Simulation summary

crystal & space group & case & theory & Debye temperature from elastic constants [K] \\
\hline
CuAg2FrTe2 & C2/m, No. 12 & in the FrAg2CuSe2 lattice & r2SCAN & 122.5 \\
Zn2RbBr5 & C2, No. 5 & - & PBEsol & 106.0 \\
HgPt2Ca2 & Immm, No. 71 & - & PBEsol & 206.3 \\
AuTa2 & C2/m, No. 12 & - & r2SCAN & 243.9 \\
BiCuCa & Pnma, No. 62 & - & SOGGA & 241.7 \\
RuCoZr2Si2 & C2/m, No. 12 & - & PBEsol & 507.5 \\
CsPO2 & P3121 & - & PBEsol & 182.7 \\
VCd3 & Pm-3m & on the lattice of NbCd3 & r2SCAN & 221.6 \\
GaPt2Sc & Cmcm, No. 63 & - & PBEsol & 267.9 \\
AlGa4N2As3 & Imm2, No. 44 & - & PET-MAD-S 1.6 (machine-learned potential) & 420.5 \\
GaCoMoC & P6_3mc, No. 186 & - & PBEsol & 498.1 \\
Ni4Ru5Nb3 & Pmmm, No. 47 & - & PBEsol & 491.0 \\